Calculated properties

1. Ni2CuIn5 (Imm2): DFT-LDA mean density of states in a window of roughly ±0.2 eV centred on EF 0.455 states/eV per atom
2. Pt3Pb7 (Im-3m): OFR2 theoretical Eg 0.00 eV